DFT results

[harmonic transition-state theory on optB88-vdW//rev-vdW-DF2] CCHCHCHC* → CHCHCHC* + C* on O-precovered Ru(0001) (9.8 O/nm²), simulation cell of 1.02 nm² in the surface plane (remark: the same calculation in rev-vdW-DF2 missed its lab check on clean surfaces' barriers; the barrier may be too low, as DFT didn't follow the whole path): lg(k_fwd/s⁻¹) at 200 °C = -16.6, lg(k_fwd/s⁻¹) at 300 °C = -11.5, lg(k_fwd/s⁻¹) at 400 °C = -7.9, log10 of the reverse rate coefficient in s⁻¹ per surface site at 300 °C, for unit coverages of the reacting species = 3.8
[harmonic transition-state theory on r2SCAN+rVV10//rev-vdW-DF2] reaction N(CH3)2* + HI* → HN(CH3)2* + I* on Mo(110) (remark: the same calculation in rev-vdW-DF2 missed its lab check on barriers; probably too high; no saddle, as the path falls straight to the products): log10 of the site-normalized forward rate constant in s⁻¹ at unit coverages, 200 °C = 7.2, log10 of the site-normalized forward rate constant in s⁻¹ at unit coverages, 300 °C = 8.3, log10 of the site-normalized forward rate constant in s⁻¹ at unit coverages, 400 °C = 9.1, log10 of the reverse rate coefficient in s⁻¹ per surface site at 300 °C, for unit coverages of the reacting species = -6.0